Relaxed structures from a DFT study of these cases:
- a regular As-As bond with added S near the interface of Al2O3 on As-terminated In0.5Ga0.5As(001)
- a regular As-As bond near the interface of Al2O3 on As-terminated In0.5Ga0.5As(001)

They can include metastable forms and reference structures, such as a clean host or a free molecule. Learned potentials proposed many of the starting structures, and made any amorphous part.

A periodic cell (Al58As56Ga24H4In24O81S, charge -2), relaxed in r2SCAN:
248
Lattice="11.849 0 0 0 11.7451 0 -0.5169 -0.4714 31.2563" pbc="T T T"
As 0.891 0.743 0.223
As 7.99 2.137 0.185
As 4.181 4.765 0.219
As 8.118 7.778 0.256
As 10.656 4.891 0.4
H 5.282 5.798 0.398
As 0.685 6.55 0.472
As 9.608 9.738 0.62
As 3.457 9.39 0.663
In 11.807 2.801 1.538
In 5.794 8.766 1.55
In 5.757 2.981 1.634
Ga 2.643 11.521 1.594
Ga 8.536 0.066 1.694
Ga 2.635 5.776 1.878
Ga 9.015 5.985 1.858
In 11.709 8.656 1.854
As 4.118 1.366 2.964
As 10.083 1.44 3.079
As 7.394 4.462 3.084
As 4.189 7.241 3.171
As 7.263 10.243 3.169
As 1.43 4.168 3.261
As 1.388 10.185 3.285
As 10.149 7.347 3.49
Ga 8.693 2.885 4.546
In 11.581 -0.068 4.639
In 5.655 -0.019 4.6
Ga 2.862 2.783 4.634
Ga 2.806 8.7 4.648
In 11.73 5.695 4.743
In 5.723 5.761 4.663
Ga 8.657 8.816 4.727
As 7.315 1.427 6.036
As 1.424 1.36 6.07
As 4.171 4.257 6.126
As 10.022 4.288 6.113
As 1.452 7.25 6.127
As 7.288 7.293 6.105
As 4.114 10.227 6.096
As 10.034 10.241 6.166
In 11.678 2.835 7.547
Ga 8.671 5.819 7.55
Ga 2.75 -0.078 7.585
Ga 8.657 -0.028 7.554
In 5.765 2.834 7.618
Ga 2.8 5.773 7.553
In 11.663 8.721 7.585
In 5.708 8.768 7.577
As 10.056 1.389 8.996
As 1.403 4.345 8.99
As 7.324 4.373 9.04
As 4.138 7.249 9.002
As 10.024 7.27 9.029
As 1.399 10.208 9.048
As 7.301 10.25 9.012
As 4.126 1.383 9.054
Ga 8.722 2.882 10.442
In 5.729 -0.071 10.55
In 11.622 -0.073 10.514
Ga 2.771 2.917 10.478
In 5.706 5.826 10.537
In 11.619 5.766 10.479
Ga 2.783 8.708 10.471
Ga 8.64 8.768 10.488
As 1.366 1.484 11.889
As 7.338 1.49 11.912
As 1.374 7.253 11.882
As 4.179 10.116 11.943
As 9.975 10.243 11.948
As 10.067 4.266 11.957
As 4.104 4.366 12.001
As 7.29 7.302 11.982
Ga 2.783 -0.036 13.199
In 11.579 8.688 13.314
Ga 8.632 0.037 13.432
Ga 8.649 5.741 13.35
Ga 2.695 5.857 13.446
In -0.176 2.868 13.533
In 5.79 2.939 13.46
In 5.749 8.731 13.613
As 1.273 10.354 14.534
As 4.2 1.3 14.671
As 10.06 7.121 14.747
As 7.439 10.281 14.928
As 10.047 1.435 15.012
As 1.4 4.361 15.009
As 7.314 4.452 14.983
As 3.995 7.273 14.967
Ga 2.666 9.085 16.067
Ga 2.901 2.738 16.182
Ga 8.889 8.62 16.302
In -0.246 -0.239 16.352
In 5.566 -0.247 16.373
Ga 8.681 2.975 16.456
In 11.533 5.792 16.47
In 5.656 5.883 16.572
As 0.749 8.033 17.357
As 6.829 8.034 17.357
As 1.872 0.882 17.517
As 4.59 3.669 17.647
H 8.417 0.337 17.686
As 7.298 1.368 17.73
As 10.683 9.519 17.814
As 3.454 10.687 17.766
As 9.994 4.503 18.205
H 1.207 7.844 18.787
Al 3.095 3.944 19.436
S 4.277 8.761 19.541
Al 6.384 7.895 19.748
Al -0.133 3.752 19.834
O 1.464 4.63 19.781
O 9.638 11.439 19.812
O 0.014 1.952 19.881
Al 8.652 5.858 19.916
O 6.848 6.03 19.884
Al 1.595 1.034 19.968
Al 7.443 1.633 20.179
O 4.539 0.231 20.335
O 9.292 7.401 20.346
O 7.014 9.479 20.25
Al 10.4 1.079 20.416
O 9.1 2.308 20.49
O 2.819 2.394 20.459
Al 8.347 10.555 20.535
O 3.875 5.085 20.645
Al 5.535 10.575 20.618
Al 4.488 1.818 20.841
O 6.078 2.658 20.768
O 7.145 0.063 20.936
Al 5.516 5.706 21.032
Al 2.159 5.759 21.114
O 1.148 -0.149 21.17
O 8.735 4.915 21.506
O 11.177 3.794 21.576
O 2.638 7.372 21.591
O 5.632 7.362 21.567
O 0.387 6.337 21.669
Al 9.929 8.191 21.727
O -0.232 8.87 21.873
Al 9.335 3.303 21.996
Al 4.165 8.312 21.964
O 9.197 9.843 21.95
O 10.517 0.861 22.236
O 4.804 10.026 22.183
Al 0.739 10.372 22.306
Al 1.109 7.807 22.444
O 4.373 2.566 22.549
Al 6.205 3.18 22.521
O 6.293 4.959 22.466
O 1.966 4.664 22.553
O 7.849 2.451 22.693
Al 0.167 4.933 22.65
Al 7.933 5.809 22.835
Al 2.743 3.175 22.933
O 9.169 7.135 23.036
O 1.988 9.408 23.044
Al 9.852 11.075 22.99
Al 11.425 1.908 23.367
O 1.293 2.301 23.393
O 10.146 3.07 23.685
O 11.439 10.788 23.727
Al 4.875 10.952 23.665
O 5.96 0.734 23.811
O 4.054 7.731 23.79
Al 7.588 1.342 24.03
O 8.581 -0.134 24.057
O 3.601 0.496 24.203
O 1.192 7.366 24.173
O 8.349 4.786 24.295
O 6.099 3.167 24.372
O -0.345 5.156 24.35
Al 4.691 1.916 24.507
O 7.014 6.77 24.463
O 6.203 9.975 24.458
Al 2.611 8.588 24.581
O 3.22 3.25 24.71
Al 8.749 7.457 24.753
Al 5.299 7.159 24.852
O 9.033 9.121 24.939
O 3.811 9.96 24.931
Al 9.959 4.389 24.95
Al 6.663 4.775 25.013
Al 7.82 10.288 25.046
O -0.125 1.4 25.074
Al 1.504 2.313 25.301
O 5.007 5.453 25.316
Al -0.151 -0.336 25.358
Al 0.803 6.126 25.355
Al 3.044 -0.336 25.721
O 7.997 1.654 25.773
Al 3.564 4.581 25.873
O 1.34 10.702 25.916
O 2.431 5.858 25.995
O 9.652 6.597 25.981
Al 5.365 9.848 26.058
O 4.975 1.961 26.321
O 0.983 3.599 26.324
O 2.46 1.24 26.359
O 5.336 8.086 26.381
O 2.26 8.414 26.356
O 10.327 -0.044 26.484
O 9.896 3.461 26.456
Al 9.641 1.652 26.553
Al 6.629 2.399 26.648
O 6.869 4.168 26.678
O 7.11 10.297 26.676
O 0.307 6.679 26.985
O 4.43 11.097 26.952
Al 10.555 7.473 27.242
O 11.15 9.169 27.274
Al 1.136 9.504 27.343
O 3.498 3.811 27.51
Al 2.166 6.959 27.508
Al 3.541 1.991 27.579
Al 1.134 3.612 28.047
Al 10.637 10.753 27.979
Al 5.221 7.605 28.095
O 9.45 1.897 28.342
O 6.957 2.019 28.328
Al 9.719 3.69 28.279
Al 6.786 4.843 28.298
O 3.854 6.502 28.276
O 8.447 8.423 28.335
Al 7.717 9.992 28.3
O 0.48 11.06 28.385
O 6.611 6.573 28.465
O 1.878 2.086 28.684
O 11.37 4.082 28.722
O 1.71 5.26 28.749
O 1.788 8.42 28.692
O 9.084 11.08 28.745
Al 4.788 11.205 28.704
O 8.48 4.879 28.767
O 10.335 6.729 28.862
O 4.724 9.135 28.854
O 4.501 1.319 28.951
Al 3.647 4.868 29.001
Al 8.055 0.811 29.144
Al 8.453 6.831 29.114
O 6.583 11.154 29.083
O 5.468 4.082 29.188
O 2.996 11.03 29.231
Al -0.061 5.731 29.319
Al 1.55 0.414 29.362
Al 5.764 2.346 29.629
Al 3.064 9.266 29.608
H 9.521 9.44 30.447

A periodic cell (Al58As56Ga24H4In24O81S, charge +3, net moment 1 μB), relaxed in r2SCAN:
248
Lattice="11.849 0 0 0 11.7451 0 -0.5169 -0.4714 31.2563" pbc="T T T"
As 7.95 2.089 0.219
As 4.116 4.723 0.183
As 0.59 6.531 0.225
As 8.281 7.799 0.205
As 0.91 0.708 0.288
As 10.617 4.826 0.303
H 5.202 5.768 0.38
As 9.712 9.796 0.603
As 3.74 9.519 0.939
In 6.202 8.89 1.42
In 11.82 2.83 1.541
In 5.695 2.981 1.596
Ga 8.581 0.092 1.725
Ga 2.451 5.779 1.667
Ga 9.085 5.95 1.832
In 11.747 8.582 1.782
Ga 2.555 11.626 1.848
As 3.865 7.62 2.649
As 4.14 1.406 3.037
As 7.379 4.485 2.983
As 10.076 1.525 3.08
As 1.423 4.237 3.235
As 1.251 10.201 3.325
As 7.365 10.3 3.25
As 10.178 7.346 3.459
In 5.67 -0.005 4.643
Ga 2.861 2.862 4.619
Ga 8.671 2.939 4.56
In 5.899 5.827 4.646
Ga 2.723 8.78 4.63
In 11.533 0.051 4.68
Ga 8.765 8.851 4.742
In 11.728 5.715 4.758
As 7.326 1.462 6.043
As 4.184 4.41 6.027
As 1.455 1.416 6.068
As 10.021 4.313 6.124
As 1.466 7.271 6.116
As 7.346 7.383 6.123
As 4.11 10.227 6.083
As 10.077 10.286 6.206
Ga 2.768 -0.055 7.581
Ga 8.669 0.007 7.578
In 5.774 2.927 7.566
In 11.686 2.859 7.56
Ga 2.816 5.828 7.562
Ga 8.695 5.826 7.587
In 5.718 8.814 7.593
In 11.709 8.754 7.6
As 4.159 1.436 9.014
As 10.08 1.406 9.017
As 1.43 4.365 8.985
As 4.188 7.257 9.006
As 10.062 7.297 9.039
As 7.324 10.28 9.031
As 7.345 4.372 9.067
As 1.438 10.225 9.071
In 11.644 -0.063 10.524
In 5.755 -0.018 10.544
Ga 2.784 2.913 10.466
Ga 8.743 2.869 10.48
In 11.641 5.768 10.49
Ga 2.835 8.703 10.462
Ga 8.676 8.79 10.492
In 5.724 5.819 10.552
As 1.398 1.477 11.905
As 1.467 7.202 11.88
As 4.211 10.134 11.926
As 7.395 1.454 11.99
As 4.141 4.324 12.011
As 10.092 4.26 11.984
As 7.335 7.296 11.97
As 10.025 10.234 11.985
Ga 2.809 -0.057 13.199
In -0.141 8.687 13.255
Ga 8.696 5.768 13.354
Ga 8.715 -0.003 13.514
In -0.157 2.841 13.544
In 5.826 2.927 13.484
Ga 2.718 5.749 13.468
In 5.783 8.72 13.54
As 1.337 10.338 14.579
As 4.238 1.255 14.68
As 10.218 7.102 14.675
As 4.012 7.275 14.919
As 7.341 4.484 15.024
As 7.412 10.238 14.974
As 10.107 1.421 15.104
As 1.434 4.247 15.096
Ga 9.043 8.721 16.071
Ga 2.686 9.026 16.103
Ga 2.904 2.53 16.257
In 5.602 -0.192 16.412
In -0.164 11.46 16.425
Ga 8.699 2.98 16.505
In 5.359 5.698 16.538
In 11.564 5.733 16.491
As 7.806 7.056 17.329
As 0.767 7.98 17.392
H 8.43 0.363 17.741
As 2.034 0.581 17.715
As 4.545 3.519 17.746
As 7.311 1.387 17.783
As 10.682 9.457 17.83
As 3.679 10.448 17.846
S 5.798 8.016 17.888
As 10.016 4.461 18.263
H 1.217 7.817 18.831
Al 2.985 3.959 19.447
O 9.591 -0.297 19.737
O 1.374 4.646 19.786
O 0.009 1.894 19.936
Al -0.171 3.692 19.891
Al 8.525 5.766 19.877
O 6.75 5.927 19.914
Al 6.742 7.84 19.986
Al 1.59 0.999 20.085
Al 7.441 1.735 20.231
O 6.842 9.628 20.169
O 4.512 0.325 20.369
O 8.657 7.517 20.433
Al 10.388 1.003 20.489
O 9.129 2.296 20.529
O 2.744 2.435 20.494
Al 8.302 10.628 20.5
O 3.762 5.139 20.606
O 6.042 2.76 20.735
Al 4.448 1.937 20.81
Al 5.635 10.85 20.776
O 7.142 0.153 21.007
Al 5.378 5.761 20.981
Al 2.065 5.81 21.089
O 5.354 7.525 21.221
O 1.177 -0.18 21.279
O 8.689 4.947 21.537
O 2.553 7.48 21.474
O 11.14 3.804 21.619
O 0.32 6.342 21.681
Al 9.791 8.214 21.669
O -0.345 8.862 21.86
O 9.079 9.84 21.881
Al 9.306 3.326 21.998
Al 4.019 8.328 22.108
O 4.685 10.029 22.088
O 10.515 0.687 22.271
Al 0.647 10.359 22.37
O 4.331 2.642 22.519
Al 6.132 3.3 22.481
O 6.187 5.098 22.465
Al 1.004 7.807 22.467
O 7.762 2.541 22.638
O 1.953 4.755 22.569
Al 0.144 4.935 22.7
Al 2.695 3.236 22.919
Al 7.897 5.859 22.895
O 9.252 7.117 22.989
O 1.925 9.351 23.067
Al 9.73 10.822 23.197
Al 11.39 1.818 23.338
O 1.226 2.396 23.357
Al 4.751 10.95 23.641
O 5.867 0.718 23.727
O 10.068 2.967 23.675
O 4.021 7.685 23.803
O 11.395 10.666 23.822
O 8.459 -0.023 23.998
Al 7.468 1.436 23.99
O 3.512 0.47 24.193
O 1.105 7.332 24.213
O 6.067 3.114 24.331
O 7.054 7.017 24.265
O 8.277 4.819 24.375
O 11.416 5.12 24.398
O 6.095 9.985 24.414
Al 4.624 1.887 24.474
O 9.031 9.391 24.542
Al 8.787 7.668 24.619
Al 2.518 8.541 24.643
O 3.209 3.249 24.696
Al 5.358 7.164 24.823
Al 9.906 4.248 24.915
O 3.735 9.923 24.922
O -0.067 1.323 25.012
Al 7.699 10.411 24.958
Al 6.628 4.614 25.092
Al 1.48 2.296 25.274
O 5.057 5.46 25.305
Al -0.151 -0.37 25.402
Al 0.688 6.11 25.447
Al 2.987 -0.365 25.742
O 7.909 1.621 25.783
Al 3.55 4.591 25.855
O 9.631 6.938 25.923
O 2.37 5.836 25.992
Al 5.303 9.818 26.041
O 1.325 10.647 25.978
O 4.947 1.84 26.284
O 0.957 3.556 26.328
O 2.428 1.22 26.353
O 5.324 8.064 26.375
O 2.209 8.356 26.42
O 10.342 -0.005 26.53
O 9.827 3.413 26.463
Al 9.535 1.622 26.595
O 7.104 10.25 26.61
Al 6.562 2.272 26.732
O 6.783 4.044 26.738
O 4.343 10.985 27.009
O 0.228 6.627 27.162
Al 10.32 7.668 27.343
O 11.152 9.237 27.351
Al 1.138 9.478 27.431
O 3.554 3.764 27.456
Al 2.181 6.895 27.544
Al 3.526 1.948 27.558
Al 10.688 10.836 28.05
Al 1.102 3.534 28.052
Al 5.205 7.552 28.087
O 8.528 8.377 28.179
Al 7.749 9.953 28.23
Al 9.687 3.653 28.317
Al 6.74 4.781 28.334
O 3.863 6.433 28.257
O 6.904 1.912 28.391
O 9.395 1.867 28.383
O 6.606 6.535 28.451
O 0.548 11.062 28.462
O 1.898 2.045 28.711
O 11.347 4.082 28.661
O 1.745 5.183 28.687
O 8.434 4.837 28.759
O 10.226 6.708 28.846
O 1.798 8.355 28.782
O 9.081 11.049 28.752
Al 4.765 11.112 28.756
O 4.461 1.236 28.941
O 4.703 9.019 28.947
Al 3.626 4.79 28.971
Al -0.062 5.81 28.958
Al 8.408 6.783 29.06
O 6.575 11.036 29.064
Al 8.027 0.746 29.202
O 5.439 4.013 29.226
Al 1.623 0.384 29.463
O 3.042 10.911 29.473
Al 5.699 2.272 29.669
Al 3.075 9.125 29.726
H 9.604 9.511 30.426

A periodic cell (Al58As56Ga24H4In24O81S, charge +4), relaxed in r2SCAN:
248
Lattice="11.849 0 0 0 11.7451 0 -0.5169 -0.4714 31.2563" pbc="T T T"
As 7.949 2.085 0.228
As 4.12 4.746 0.203
As 0.597 6.552 0.227
As 8.298 7.818 0.206
As 0.91 0.706 0.298
As 10.622 4.854 0.316
H 5.201 5.8 0.383
As 9.723 9.819 0.611
As 3.747 9.503 0.964
In 6.229 8.951 1.383
In 11.82 2.843 1.535
In 5.704 3.013 1.606
Ga 8.585 0.114 1.74
Ga 2.447 5.795 1.681
Ga 9.09 5.975 1.846
In 11.757 8.607 1.784
Ga 2.563 11.645 1.861
As 3.855 7.616 2.704
As 4.138 1.442 3.041
As 7.374 4.53 2.995
As 10.073 1.561 3.087
As 1.41 4.255 3.24
As 1.25 10.23 3.336
As 7.361 10.327 3.257
As 10.18 7.384 3.465
In 5.667 0.032 4.639
Ga 2.861 2.904 4.625
Ga 8.665 2.986 4.56
In 5.844 5.947 4.565
Ga 2.712 8.814 4.649
In 11.535 0.092 4.681
Ga 8.767 8.89 4.746
In 11.726 5.75 4.754
As 7.319 1.507 6.041
As 4.189 4.477 6.003
As 1.45 1.462 6.077
As 10.013 4.362 6.127
As 1.451 7.309 6.128
As 7.326 7.431 6.11
As 4.103 10.277 6.088
As 10.069 10.336 6.211
In 5.767 2.99 7.54
Ga 2.82 5.873 7.549
Ga 2.766 -0.003 7.581
Ga 8.663 0.064 7.575
In 11.68 2.912 7.556
Ga 8.675 5.88 7.567
In 11.699 8.803 7.596
In 5.73 8.887 7.59
As 4.16 1.501 9.012
As 10.069 1.463 9.022
As 1.425 4.422 8.984
As 4.198 7.315 8.985
As 10.034 7.359 9.03
As 7.338 4.42 9.06
As 1.431 10.278 9.067
As 7.31 10.369 9.058
Ga 2.847 8.759 10.427
In 11.641 -0.003 10.512
Ga 8.732 2.927 10.476
Ga 2.775 2.963 10.451
In 11.616 5.826 10.462
In 5.735 5.888 10.528
Ga 8.668 8.863 10.485
In 5.75 0.09 10.581
As 1.454 7.27 11.826
As 1.397 1.534 11.902
As 4.204 10.192 11.92
As 10.091 4.301 11.979
As 4.12 4.421 11.994
As 7.341 7.356 11.966
As 9.999 10.323 11.982
As 7.387 1.584 12.074
Ga 2.817 0.013 13.189
In -0.106 8.802 13.182
Ga 8.753 5.861 13.321
Ga 2.653 5.806 13.425
In -0.172 2.874 13.542
In 5.766 3.081 13.524
In 5.788 8.789 13.518
Ga 8.703 0.06 13.551
As 10.348 7.135 14.592
As 1.309 10.439 14.571
As 4.267 1.3 14.694
As 3.925 7.371 14.845
As 7.418 10.252 14.986
As 10.079 1.499 15.134
As 1.437 4.265 15.09
As 7.417 4.801 15.221
Ga 9.05 8.646 15.962
Ga 2.628 9.097 16.08
Ga 2.863 2.512 16.253
In 5.617 -0.168 16.426
In -0.237 11.47 16.44
In -0.256 5.754 16.492
Ga 8.71 3.071 16.587
In 4.919 5.769 16.613
As 7.852 6.752 17.017
As 0.734 8.023 17.395
H 8.44 0.423 17.736
As 2.006 0.554 17.714
As 4.532 3.499 17.732
S 5.984 7.892 17.739
As 7.309 1.433 17.803
As 10.586 9.421 17.798
As 3.674 10.447 17.829
As 10.069 4.479 18.3
H 1.186 7.889 18.835
Al 2.998 3.909 19.469
O 9.596 11.438 19.719
O 1.395 4.608 19.797
O 0.017 1.866 19.939
Al -0.147 3.66 19.92
Al 8.567 5.692 19.929
O 6.795 5.885 19.871
Al 6.782 7.795 19.942
Al 1.591 0.962 20.089
O 6.847 9.588 20.11
Al 7.441 1.714 20.268
O 4.512 0.27 20.379
O 8.689 7.477 20.353
Al 10.392 0.981 20.493
O 9.136 2.279 20.532
O 2.763 2.38 20.471
Al 8.31 10.598 20.467
O 3.785 5.104 20.595
O 6.016 2.719 20.747
Al 5.647 10.8 20.773
Al 4.439 1.869 20.862
Al 5.411 5.716 20.942
O 7.147 0.108 20.994
Al 2.087 5.778 21.096
O 5.372 7.487 21.15
O 1.178 -0.216 21.277
O 2.573 7.45 21.468
O 11.152 3.771 21.639
O 8.701 4.91 21.57
Al 9.799 8.183 21.635
O 0.337 6.306 21.676
O -0.34 8.825 21.844
O 9.081 9.805 21.849
Al 9.315 3.284 22.02
Al 4.053 8.276 22.093
O 4.711 9.976 22.088
O 10.518 0.664 22.269
O 6.194 5.071 22.441
Al 0.644 10.325 22.372
O 4.317 2.611 22.541
Al 6.122 3.273 22.492
Al 1.015 7.777 22.462
O 7.753 2.503 22.624
O 1.973 4.731 22.577
Al 0.161 4.909 22.712
Al 7.888 5.827 22.919
Al 2.699 3.222 22.977
O 9.233 7.1 22.956
O 1.919 9.319 23.07
Al 9.717 10.776 23.192
Al 11.392 1.785 23.351
O 1.224 2.383 23.379
Al 4.753 10.91 23.643
O 5.865 0.69 23.719
O 10.062 2.929 23.692
O 4.043 7.648 23.79
O 11.386 10.63 23.815
O 8.456 -0.047 23.987
Al 7.465 1.409 23.994
O 3.515 0.432 24.199
O 1.117 7.289 24.204
O 6.071 3.084 24.333
O 7.06 6.995 24.256
O 8.275 4.787 24.39
O 11.419 5.089 24.404
O 6.1 9.96 24.421
Al 4.626 1.847 24.492
O 9.029 9.375 24.516
Al 8.794 7.652 24.599
Al 2.525 8.506 24.64
O 3.219 3.218 24.728
Al 5.368 7.132 24.83
Al 9.911 4.218 24.928
O 3.739 9.884 24.922
O -0.062 1.277 25.015
Al 7.701 10.394 24.962
Al 6.635 4.568 25.123
Al 1.472 2.254 25.301
O 5.071 5.428 25.316
Al -0.157 11.329 25.402
Al 0.692 6.084 25.453
Al 2.987 11.34 25.749
O 7.908 1.586 25.788
Al 3.562 4.564 25.88
O 9.643 6.926 25.9
O 2.372 5.8 25.997
Al 5.31 9.786 26.047
O 1.323 10.611 25.977
O 4.953 1.801 26.294
O 0.948 3.515 26.347
O 2.434 1.181 26.364
O 5.332 8.032 26.381
O 2.209 8.32 26.417
O 10.338 -0.04 26.531
O 9.826 3.382 26.473
Al 9.534 1.589 26.606
O 7.112 10.224 26.614
Al 6.566 2.226 26.753
O 6.783 3.998 26.763
O 4.343 10.944 27.017
O 0.229 6.597 27.164
Al 10.31 7.645 27.34
O 11.154 9.209 27.349
Al 1.139 9.443 27.433
O 3.56 3.73 27.473
Al 2.183 6.862 27.549
Al 3.525 1.915 27.572
Al 1.099 3.502 28.071
Al 5.207 7.519 28.095
Al 10.692 10.807 28.054
O 8.533 8.345 28.168
Al 7.754 9.922 28.235
Al 9.688 3.623 28.327
O 3.867 6.398 28.256
O 9.398 1.836 28.392
O 6.907 1.87 28.408
Al 6.74 4.745 28.358
O 6.608 6.502 28.465
O 0.551 11.03 28.468
O 1.903 2.014 28.721
O 11.346 4.054 28.679
O 1.745 5.154 28.695
O 8.435 4.804 28.773
O 10.223 6.678 28.84
O 1.803 8.323 28.783
O 9.085 11.018 28.759
Al 4.766 11.075 28.766
O 4.463 1.198 28.95
Al 3.626 4.761 28.986
Al -0.063 5.786 28.96
O 4.703 8.983 28.959
Al 8.41 6.756 29.065
O 6.578 10.997 29.075
Al 8.033 0.713 29.22
O 5.438 3.976 29.245
Al 1.624 0.353 29.471
O 3.044 10.877 29.487
Al 5.7 2.234 29.682
Al 3.075 9.091 29.737
H 9.612 9.539 30.435

A periodic cell (Al58As56Ga24H4In24O81S, charge +3, net moment 1 μB), relaxed in r2SCAN:
248
Lattice="11.849 0 0 0 11.7451 0 -0.5169 -0.4714 31.2563" pbc="T T T"
As 7.963 2.075 0.233
As 4.122 4.721 0.196
As 0.599 6.521 0.233
As 8.301 7.796 0.2
As 0.921 0.689 0.287
As 10.623 4.819 0.31
H 5.203 5.77 0.406
As 9.726 9.793 0.61
As 3.744 9.474 0.963
In 6.228 8.925 1.373
In 11.817 2.81 1.537
In 5.699 2.975 1.597
Ga 8.587 0.085 1.732
Ga 2.447 5.76 1.681
Ga 9.08 5.939 1.834
In 11.748 8.568 1.788
Ga 2.558 11.616 1.859
As 3.85 7.582 2.703
As 4.132 1.408 3.038
As 7.364 4.492 2.984
As 10.067 1.526 3.084
As 1.404 4.222 3.239
As 7.355 10.298 3.248
As 1.24 10.197 3.327
As 10.163 7.344 3.461
In 5.821 5.901 4.546
In 5.652 -0.014 4.638
Ga 2.847 2.864 4.626
Ga 8.65 2.945 4.553
Ga 2.693 8.774 4.642
In 11.519 0.048 4.678
Ga 8.741 8.845 4.745
In 11.707 5.708 4.753
As 7.301 1.466 6.032
As 4.171 4.439 5.998
As 1.434 1.417 6.068
As 9.995 4.314 6.119
As 1.43 7.271 6.122
As 7.298 7.375 6.097
As 4.082 10.229 6.079
As 10.05 10.291 6.2
In 5.747 2.945 7.537
Ga 2.791 5.827 7.55
Ga 2.744 -0.052 7.576
Ga 8.639 0.012 7.567
In 11.657 2.859 7.552
Ga 8.653 5.829 7.561
In 5.678 8.803 7.582
In 11.67 8.756 7.597
As 10.045 1.413 9.011
As 4.131 1.454 8.993
As 1.399 4.372 8.974
As 4.134 7.267 9.012
As 10.015 7.299 9.022
As 7.282 10.278 9.007
As 7.309 4.384 9.053
As 1.404 10.23 9.061
Ga 2.756 2.924 10.449
In 11.613 -0.06 10.509
In 5.722 -0.011 10.512
Ga 8.708 2.884 10.464
In 5.687 5.83 10.537
In 11.606 5.778 10.469
Ga 2.767 8.704 10.474
Ga 8.622 8.79 10.468
As 1.361 1.494 11.886
As 1.382 7.222 11.912
As 4.169 10.149 11.903
As 9.976 10.237 11.946
As 7.352 1.461 11.959
As 4.099 4.341 11.997
As 10.055 4.283 11.97
As 7.288 7.309 11.966
Ga 2.756 -0.059 13.168
Ga 8.63 5.758 13.348
In 11.555 8.656 13.289
In 5.789 2.934 13.449
Ga 8.695 0.017 13.464
In -0.189 2.864 13.522
Ga 2.678 5.764 13.459
In 5.723 8.742 13.526
As 1.223 10.359 14.515
As 4.16 1.293 14.654
As 10.051 7.112 14.77
As 3.998 7.261 14.918
As 7.418 10.235 14.926
As 7.295 4.46 14.986
As 10.08 1.434 15.073
As 1.387 4.278 15.082
Ga 2.511 8.927 15.95
Ga 8.915 8.695 16.249
In 5.773 0.016 16.282
Ga 2.893 2.613 16.263
In -0.226 11.467 16.414
Ga 8.688 3.016 16.456
In 5.511 5.781 16.52
In 11.52 5.753 16.483
As 0.706 8 17.395
As 3.665 10.565 17.403
As 7.053 7.671 17.487
H 8.473 0.416 17.744
As 1.966 0.651 17.695
As 4.557 3.599 17.701
As 7.364 1.451 17.808
As 10.65 9.498 17.877
As 10.007 4.486 18.262
H 1.257 7.869 18.795
S 4.052 9.318 19.157
Al 3.027 3.958 19.448
O 9.576 -0.291 19.764
O 1.408 4.639 19.788
O 0.037 1.889 19.923
Al -0.141 3.69 19.899
O 6.852 5.868 19.866
Al 6.914 7.814 19.94
Al 8.618 5.683 19.993
Al 1.638 0.997 20.113
O 6.933 9.567 20.163
O 4.449 0.325 20.347
Al 7.441 1.71 20.283
O 8.782 7.442 20.426
Al 10.411 0.998 20.491
O 9.142 2.288 20.534
O 2.774 2.443 20.499
Al 8.277 10.64 20.543
O 3.819 5.121 20.607
Al 5.465 10.673 20.557
O 6.048 2.764 20.745
Al 4.468 1.912 20.842
O 7.052 0.119 20.935
Al 5.461 5.725 20.938
Al 2.117 5.789 21.105
O 5.46 7.482 21.164
O 1.183 -0.176 21.292
O 2.607 7.441 21.513
O 11.174 3.779 21.631
O 8.744 4.906 21.615
O 0.359 6.326 21.685
Al 9.841 8.206 21.683
O -0.302 8.845 21.867
O 9.116 9.83 21.891
Al 9.342 3.273 22.032
Al 4.11 8.292 22.059
O 4.729 9.992 22.101
O 10.532 0.698 22.276
Al 0.682 10.344 22.379
O 4.36 2.619 22.546
Al 6.156 3.288 22.498
O 6.237 5.084 22.455
Al 1.054 7.791 22.474
O 7.779 2.498 22.636
O 1.986 4.729 22.576
Al 0.178 4.922 22.705
Al 2.728 3.218 22.944
Al 7.927 5.844 22.944
O 9.275 7.112 23.002
O 1.938 9.341 23.091
Al 9.761 10.818 23.2
Al 11.424 1.799 23.357
O 1.26 2.374 23.376
Al 4.811 10.926 23.619
O 10.096 2.944 23.701
O 5.906 0.701 23.768
O 4.082 7.67 23.783
O 11.424 10.671 23.822
O 8.495 -0.033 24.01
Al 7.498 1.419 24.012
O 3.55 0.446 24.193
O 1.155 7.298 24.214
O 6.1 3.105 24.344
O 7.094 6.994 24.291
O 8.307 4.793 24.408
O -0.399 5.099 24.406
O 6.14 9.958 24.423
Al 4.657 1.861 24.489
Al 8.824 7.663 24.635
Al 2.572 8.521 24.63
O 9.073 9.382 24.567
O 3.241 3.232 24.716
Al 5.394 7.152 24.829
Al 9.942 4.233 24.936
O 3.778 9.902 24.927
O -0.039 1.311 25.033
Al 7.735 10.399 24.969
Al 6.66 4.595 25.124
Al 1.512 2.277 25.293
O 5.092 5.447 25.322
Al -0.12 11.359 25.411
Al 0.728 6.09 25.45
Al 3.024 -0.388 25.737
O 7.946 1.608 25.801
Al 3.588 4.573 25.871
O 9.669 6.915 25.929
O 2.405 5.813 26.008
Al 5.335 9.805 26.04
O 1.357 10.633 25.983
O 4.979 1.822 26.3
O 0.985 3.536 26.345
O 2.464 1.198 26.36
O 5.356 8.051 26.386
O 2.244 8.337 26.415
O 10.374 -0.024 26.543
O 9.862 3.398 26.483
Al 9.572 1.605 26.61
O 7.136 10.248 26.621
Al 6.594 2.248 26.749
O 6.806 4.02 26.765
O 4.372 10.962 27.022
O 0.261 6.609 27.168
Al 10.363 7.646 27.345
O 11.188 9.218 27.355
Al 1.174 9.46 27.425
O 3.586 3.744 27.473
Al 2.216 6.882 27.544
Al 3.557 1.927 27.567
Al 1.131 3.514 28.068
Al 5.234 7.536 28.094
Al 10.721 10.814 28.058
O 8.558 8.362 28.181
Al 7.779 9.938 28.237
Al 9.716 3.637 28.333
O 3.893 6.417 28.268
O 6.933 1.89 28.408
O 9.425 1.85 28.399
Al 6.766 4.762 28.358
O 6.634 6.517 28.462
O 0.581 11.04 28.47
O 1.927 2.023 28.722
O -0.473 4.064 28.68
O 1.773 5.163 28.702
O 8.463 4.822 28.771
O 1.831 8.338 28.781
O 9.114 11.031 28.764
Al 4.795 11.089 28.766
O 10.257 6.692 28.851
O 4.488 1.214 28.953
Al 3.65 4.775 28.983
Al -0.03 5.793 28.963
O 4.732 8.997 28.967
Al 8.438 6.769 29.056
O 6.606 11.014 29.082
Al 8.059 0.727 29.216
O 5.465 3.995 29.252
Al 1.652 0.362 29.47
O 3.074 10.889 29.496
Al 5.724 2.25 29.68
Al 3.102 9.102 29.735
H 9.614 9.52 30.434
